DFT results

compound  case  functional  remark  transition-state energy referenced to the vapor-phase reactant [eV]
dissociation of adsorbed CH3OH into adsorbed CH3O and H on CH2CHCHCH2-precovered Ru(0001) (2.0 CH2CHCHCH2 per nm²)  cell cross-section 1.02 nm^2  r²SCAN+rVV10//rev-vdW-DF2  the same calculation in rev-vdW-DF2 missed its lab check on clean surfaces' barriers; any barrier to entering the layer is left out  -0.16